Calculated properties

monoclinic ScZrCoSi$_{2}$ [C2/m, no. 12] / r2SCAN / E$_{form}$ -0.86 eV/atom
monoclinic NaTiF$_{5}$ [P2$_{1}$/m, no. 11] / r2SCAN+rVV10 / G-modulus 20 GPa
monoclinic Sr$_{2}$CoRuO$_{6}$ [C2/m, no. 12] / r2SCAN+rVV10 / density 6.06 g/cm3 / E$_{hull}$ (compound itself excluded from the hull) 1 meV/atom / cohesion energy 5.40 eV/atom
hexagonal Mn$_{2}$CrTe$_{3}$ [P6$_{3}$/mcm, no. 193] / a test of r2SCAN+rVV10's magnetic order (no splitting calculated) / average altermagnetic spin splitting (HSE06) 0.000 eV
HfO2 [P42/nmc] / PBE0 / calculated E$_{g}$ 7.09 eV; vs lab value: HfO2 (phase not stated): band gap 6.0 eV (gate dielectric)
triclinic Li$_{6}$SiS$_{4}$I$_{2}$ [P1, no. 1] / HSE06 / calculated smallest valence-to-conduction band separation at the same k-point 4.39 eV
rhombohedral La$_{2}$CoRuO$_{6}$ [R$\bar{3}$, no. 148] / r2SCAN+U / net magnetic moment μ 0.10 μB/atom
Ti3Al2B4N3 [P-3m1] / PBE / G-modulus 220 GPa / elastic modulus (E) 512 GPa